{"formula": "Li2LaGaO4", "sg": "I-42m", "case": "on the lattice of Li2LaAlO4", "xc": "r2SCAN+D3(BJ)-ATM", "lowest q = 0 optical phonon frequency ν_opt (minus sign if imaginary) [cm^-1]": 179.0, "mean high-frequency relative permittivity": 3.771, "n∞ (orientational average)": 1.942, "birefringence (ne − no)": 0.021}
{"formula": "Cs2SeCl4Br2", "sg": "I4/mmm", "case": "+3% biaxial strain in the (001) plane, other dimensions held", "xc": "GGA-PBEsol", "lowest q = 0 optical phonon frequency ν_opt (minus sign if imaginary) [cm^-1]": 32.59, "mean high-frequency relative permittivity": 3.569, "n∞ (orientational average)": 1.889, "birefringence (ne − no)": 0.099}
{"formula": "BeCN2", "sg": "I-4m2", "xc": "r²SCAN", "lowest q = 0 optical phonon frequency ν_opt (minus sign if imaginary) [cm^-1]": 366.4, "lattice thermal conductivity (κxx + κyy + κzz)/3 at room temperature [W/(m·K)]": 50.75, "phonon thermal conductivity κph in the plane normal to c at room temperature [W/(m·K)]": 55.98, "lattice thermal conductivity parallel to c (300 K) [W/(m·K)]": 40.30, "direction-averaged lattice contribution to the thermal conductivity at room temperature with every element isotopically pure [W/(m·K)]": 50.87}
{"formula": "Co2WAl", "sg": "P4/mmm", "xc": "LDA", "lowest q = 0 optical phonon frequency ν_opt (minus sign if imaginary) [cm^-1]": 158.7}
{"formula": "CuIr3", "sg": "Cmmm", "xc": "GGA-PBEsol", "lowest q = 0 optical phonon frequency ν_opt (minus sign if imaginary) [cm^-1]": 60.87}
{"formula": "RuPt", "sg": "P4/nmm", "xc": "HSE12", "lowest q = 0 optical phonon frequency ν_opt (minus sign if imaginary) [cm^-1]": 96.43}
{"formula": "ScTa5", "sg": "Cmmm", "xc": "r²SCAN", "lowest q = 0 optical phonon frequency ν_opt (minus sign if imaginary) [cm^-1]": 64.58}
{"formula": "Sr2AgGa", "sg": "Fm-3m", "xc": "MACE-MPA-0 (machine-learned potential)", "lowest q = 0 optical phonon frequency ν_opt (minus sign if imaginary) [cm^-1]": 44.24}
{"formula": "rhombohedral Sb2Te3", "sg": "R-3m", "case": "-1.6% uniaxial strain along [1-100]", "xc": "LDA", "lowest q = 0 optical phonon frequency ν_opt (minus sign if imaginary) [cm^-1]": 52.49}
{"formula": "ScLaPt2Al2", "sg": "P-3m1", "case": "at 8 GPa", "xc": "HISS", "lowest q = 0 optical phonon frequency ν_opt (minus sign if imaginary) [cm^-1]": 81.35}
{"formula": "Ag2CdGeS4", "sg": "I-42m", "xc": "PET-MAD-S 1.6+D3(BJ) (machine-learned potential)", "lowest q = 0 optical phonon frequency ν_opt (minus sign if imaginary) [cm^-1]": 30.41}
{"formula": "BaCoCu2O4", "sg": "P4/mmm", "xc": "GGA-PBEsol", "lowest q = 0 optical phonon frequency ν_opt (minus sign if imaginary) [cm^-1]": 97.99}
{"formula": "SrCaO4", "sg": "P2/c", "xc": "HSEsol", "lowest q = 0 optical phonon frequency ν_opt (minus sign if imaginary) [cm^-1]": 99.41}
{"formula": "Cu3AgIn", "sg": "Cm", "case": "at 10 GPa", "xc": "r²SCAN", "lowest q = 0 optical phonon frequency ν_opt (minus sign if imaginary) [cm^-1]": 113.0}
{"formula": "Lu3FeSb", "sg": "Pm-3m", "xc": "optB88-vdW", "lowest q = 0 optical phonon frequency ν_opt (minus sign if imaginary) [cm^-1]": 44.75}
{"formula": "white tin (Sn)", "case": "+2% biaxial strain in the (110) plane, other dimensions held", "xc": "GGA-PBEsol", "lowest q = 0 optical phonon frequency ν_opt (minus sign if imaginary) [cm^-1]": 43.31}
{"formula": "La2Br4ICl", "sg": "Amm2", "case": "at 4 GPa", "xc": "GGA-PBEsol", "lowest q = 0 optical phonon frequency ν_opt (minus sign if imaginary) [cm^-1]": 61.47, "mean high-frequency relative permittivity": 5.383, "n∞ (orientational average)": 2.320}
{"formula": "AgCu2AsTe4", "sg": "I-42m", "case": "+1.6% biaxial strain in the (001) plane", "xc": "r²SCAN", "lowest q = 0 optical phonon frequency ν_opt (minus sign if imaginary) [cm^-1]": 34.59}
{"formula": "TiIr", "sg": "Cmmm", "case": "+0.75% biaxial strain in the (001) plane", "xc": "MACE-MPA-0 (machine-learned potential)", "lowest q = 0 optical phonon frequency ν_opt (minus sign if imaginary) [cm^-1]": 79.75}
{"formula": "BaPd", "sg": "P63/mmc", "xc": "MACE-MPA-0 (machine-learned potential)", "lowest q = 0 optical phonon frequency ν_opt (minus sign if imaginary) [cm^-1]": 49.60}
{"formula": "Ag2AlF5", "sg": "Immm", "xc": "r²SCAN", "lowest q = 0 optical phonon frequency ν_opt (minus sign if imaginary) [cm^-1]": 79.04, "mean high-frequency relative permittivity": 2.637, "n∞ (orientational average)": 1.624}
{"formula": "LaPdO4", "sg": "P-1", "xc": "r²SCAN", "lowest q = 0 optical phonon frequency ν_opt (minus sign if imaginary) [cm^-1]": 72.87}
{"formula": "Al3PAs2", "sg": "Imm2", "case": "+3% biaxial strain in the (001) plane", "xc": "GGA-PBEsol", "lowest q = 0 optical phonon frequency ν_opt (minus sign if imaginary) [cm^-1]": 96.74, "lattice thermal conductivity (κxx + κyy + κzz)/3 at room temperature [W/(m·K)]": 40.79, "direction-averaged lattice contribution to the thermal conductivity at room temperature with every element isotopically pure [W/(m·K)]": 40.79}
{"formula": "stannite CuZn2InS4", "sg": "I-42m", "xc": "GGA-PBEsol", "lowest q = 0 optical phonon frequency ν_opt (minus sign if imaginary) [cm^-1]": 81.21}